Calculated properties

| Formula | Symmetry | Case | Method | Remark | Result |
|---|---|---|---|---|---|
| Ag | Fm-3m | Co on Ag's site next to a vacancy of Ag, in the lowest form on its migration path | RPBE | a rival form or path lies close; the same calculation in PBEsol missed its lab check | one third of the trace of the isotropic elastic dipole tensor, Tr(P)/3 (positive if the defect expands the lattice) -4.9 eV |
| AlAs (aluminium arsenide) | - | interstitial Li (Li_i), in the lowest form on its migration path | HSE | not checked against measurements | triply degenerate eigenvalue of the elastic dipole tensor (q = +1, EF = Ev, > 0 for dilatation of the crystal) 3.1 eV |